First-principles data

crystal	space group	case	theory	remark	result
(001)-oriented orthorhombic TmFeO3 surface	-	2 O termination above O	r2SCAN+U	-	surface energy 1.6 J m⁻²
Mg2GeSiN4	Pmn21	electron trapped by its own lattice distortion	r²SCAN	no self-trapped carrier was found	self-trapping energy E_ST 0.00 eV